Simulation summary

orthorhombic antimony sulfide bromide [#62], electrons as charge carriers by r²SCAN+SOC => thermopower S with 1e+18 carriers/cm³ at 600 K -631 uV/K, thermopower S with 1e+19 carriers/cm³ at 600 K -433 uV/K, thermopower S with 1e+20 carriers/cm³ at 600 K -236 uV/K, thermopower S with 1e+21 carriers/cm³ at 600 K -56 uV/K